First-principles data

Na2AgCdBr6 (P1) / r²SCAN+rVV10 / volume: 28.1 Å³/atom
C14H13NO2 (P-1) / r²SCAN+rVV10 / nearest neighbours (H–O): 1.01 Å / nearest neighbours (H–N): 1.02 Å / nearest neighbours (C–H): 1.08 Å / nearest neighbours (C–O): 1.25 Å / nearest neighbours (C–N): 1.37 Å / nearest neighbours (C–C): 1.38 Å